A neutral missing tellurium atom (site 1 of 2) in La₄IrPdTe₂ (P2/m) (32-site supercell) was studied in optB88-vdW, where its density of states within about 0.4 eV of the Fermi energy equals 0.647 states/eV per atom.
Within optB88-vdW, WCoGe₂Si₂ (P4/mmm) is found to have a density of states within about 0.4 eV of the Fermi energy of 0.353 states/eV per atom.